Simulation summary

nitrided SiO$_{2}$ film on the Si(001) substrate, regular Si-Si bond with added N (charge -1; 1.0 Å into the Si from the interface; nearest its centre are N at 0.5 Å, Si at 1.6 Å and Si at 1.6 Å) in a stack / PBEsol on HSE06 geometries (remark: atoms' shifts narrowly missed their lab check; one small model of the interface) / defect-induced initial-state Si 2p binding-energy shift for one atom 3.4 Å from the defect center (higher-valued of 2 site types at that distance): -0.25 eV / initial-state shift in the 2p binding energy of one silicon atom caused by the defect centered 3.5 Å away: -0.57 eV / initial-state shift in the 2p binding energy of one silicon atom caused by the defect centered 3.6 Å away: -0.21 eV / initial-state shift in the 2p binding energy of one silicon atom caused by the defect centered 3.8 Å away: -0.41 eV / initial-state shift in the 1s binding energy of one oxygen atom caused by the defect centered 3.9 Å away: -1.36 eV / initial-state shift in the 2p binding energy of one silicon atom caused by the defect centered 4.0 Å away: -1.02 eV
GaN/Si$_{3}$N$_{4}$ heterostructure formed on the polar surfaces of GaN, Si dangling bond (backed by three N) (charge 0; spin moment 1 μB; 5.1 Å into the amorphous Si3N4 from the interface at the N face (000-1) of GaN; nearest its centre are Si at 0.0 Å, N at 1.7 Å and N at 1.7 Å) in a stack / PBEsol on HSE06 geometries (remark: atoms' shifts narrowly missed their lab check; one small model of the interface) / initial-state shift in the 2p binding energy of one silicon atom caused by the defect centered 3.6 Å away: -0.01 eV
4H-SiC(11$\bar{2}$0)/SiO$_{2}$ interface structure, Si vacancy (charge +2; 2.2 Å into the 4H-SiC from the interface; nearest its centre are C at 0.5 Å, C at 1.6 Å and C at 1.6 Å) in a stack / PBEsol on HSE06 geometries (remark: atoms' shifts narrowly missed their lab check; one small model of the interface; includes a wider rearrangement of the stack; atoms move off their sites) / defect-induced chemical shift of the silicon 2p binding energy (initial state, one atom, 3rd highest value among 3 environments at 3.0 Å from the defect centre): 1.02 eV / defect-induced ΔE$_{B}$(Si 2p) (initial state, one atom 3.0 Å from the defect center, 2nd highest of 3 distinct values there): 1.09 eV / defect-induced Si 2p BE shift without final-state effects (one atom 3.0 Å from the defect center, maximum signed value of the 3 site types there): 1.68 eV / initial-state contribution to the defect-induced Si 2p binding-energy shift ΔE$_{B}$, averaged over 3 atoms 3.1 Å from the defect center (algebraically lower of 2 distinct shifts at that distance): 0.92 eV / defect-induced initial-state Si 2p binding-energy shift averaged over 2 atoms 3.1 Å from the defect center (higher-valued of 2 site types at that distance): 0.99 eV / defect-induced initial-state Si 2p binding-energy shift for one atom 3.2 Å from the defect center (lower-valued of 2 site types at that distance): 0.97 eV
Al2O3 on Si(001), interstitial H (charge +1; 1.5 Å into the amorphous Al2O3 from the interface; nearest its centre are H at 0.0 Å, O at 1.0 Å and O at 1.8 Å) in a stack / PBEsol on HSE06 geometries (remark: atoms' shifts narrowly missed their lab check; one small model of the interface) / initial-state shift in the 2p binding energy of one silicon atom caused by the defect centered 2.8 Å away: 0.49 eV / initial-state shift in the 1s binding energy of one oxygen atom caused by the defect centered 3.0 Å away: 0.52 eV / initial-state shift in the 1s binding energy of one oxygen atom caused by the defect centered 3.1 Å away: 0.41 eV / initial-state shift in the 1s binding energy of one oxygen atom caused by the defect centered 3.4 Å away: 0.62 eV / initial-state shift in the 1s binding energy of one oxygen atom caused by the defect centered 3.5 Å away: 0.78 eV / initial-state shift in the 2p binding energy of one silicon atom caused by the defect centered 3.5 Å away: 0.23 eV
Si$_{0.75}$Ge$_{0.25}$(001) channel strained to Si with HfO$_{2}$/SiO$_{2}$ as gate dielectric, Si dangling bond (backed by one Ge, one O and one Si) with added CH3 (charge 0; 0.2 Å into the amorphous SiO2 from the Si0.75Ge0.25/SiO2 interface at the channel's upper face; nearest its centre are C at 0.2 Å, H at 1.1 Å and H at 1.2 Å) in a stack / PBEsol on HSE06 geometries (remark: atoms' shifts narrowly missed their lab check; one small model of the interface; the alloy is an ordered stand-in) / initial-state shift in the 2p binding energy of one silicon atom caused by the defect centered 1.7 Å away: -0.01 eV / defect-induced initial-state O 1s binding-energy shift averaged over 3 atoms 3.0 Å from the defect center: 0.03 eV / initial-state shift in the 2p binding energy of one germanium atom caused by the defect centered 3.0 Å away: -0.09 eV / initial-state shift in the 1s binding energy of one oxygen atom caused by the defect centered 3.1 Å away: -0.02 eV / initial-state shift in the 2p binding energy of one silicon atom caused by the defect centered 3.3 Å away: -0.06 eV / initial-state shift in the 1s binding energy of one oxygen atom caused by the defect centered 3.3 Å away: 0.04 eV
nitrided SiO$_{2}$ on Si$_{0.75}$Ge$_{0.25}$(110) with the in-plane lattice constant of Si, N dangling bond (backed by two Si) with O in place of the N (charge 0; 0.1 Å into the amorphous SiO2 from the interface; nearest its centre are O at 0.0 Å, Si at 1.6 Å and Si at 1.6 Å) in a stack / PBEsol on HSE06 geometries (remark: atoms' shifts narrowly missed their lab check; one small model of the interface) / defect-induced initial-state Si 2p binding-energy shift averaged over 2 atoms 3.1 Å from the defect center: 0.04 eV / initial-state shift in the 1s binding energy of one oxygen atom caused by the defect centered 3.4 Å away: -0.09 eV / initial-state shift in the 2p binding energy of one silicon atom caused by the defect centered 3.4 Å away: 0.04 eV / defect-induced initial-state Si 2p binding-energy shift averaged over 2 atoms 3.6 Å from the defect center: 0.02 eV / initial-state shift in the 1s binding energy of one oxygen atom caused by the defect centered 3.6 Å away: 0.03 eV / initial-state shift in the 2p binding energy of one silicon atom caused by the defect centered 3.8 Å away: -0.16 eV
Hf0.5Zr0.5O2/SiO2 on Si(001), interstitial H (charge +1; 1.2 Å into the amorphous SiO2 from the SiO2/Hf0.5Zr0.5O2 interface nearest the channel's lower face; nearest its centre are H at 0.0 Å, O at 1.0 Å and O at 2.1 Å) in a stack / PBEsol on HSE06 geometries (remark: atoms' shifts narrowly missed their lab check; one small model of the interface) / defect-induced initial-state Si 2p binding-energy shift for one atom 2.5 Å from the defect center (higher-valued of 2 site types at that distance): 0.47 eV / initial-state shift in the 1s binding energy of one oxygen atom caused by the defect centered 2.6 Å away: 0.68 eV / initial-state shift in the 1s binding energy of one oxygen atom caused by the defect centered 2.7 Å away: 0.44 eV / initial-state shift in the 3d binding energy of one zirconium atom caused by the defect centered 2.7 Å away: 0.59 eV / initial-state shift in the 2p binding energy of one silicon atom caused by the defect centered 2.9 Å away: 0.49 eV / defect-induced initial-state O 1s binding-energy shift for one atom 3.0 Å from the defect center (lower-valued of 2 site types at that distance): 0.32 eV